DFT results

With DFT (PBEsol), we obtain for a (11-20)-oriented slab of BaYZn₂Ge₂ (thickness t ≈ 8 Å (ordered-cell indices), Cd substitution at the outermost Zn sites) an electronic density of states near the Fermi level (within about 0.2 eV) of 0.750 states/eV per atom. With r2SCAN+rVV10, we obtain for the (110) surface of Hf2Au3Cu (P4mm) (9.8 Å film) (remark: doubtful) an electronic density of states near the Fermi level (within about 0.2 eV) of 0.295 states/eV per atom.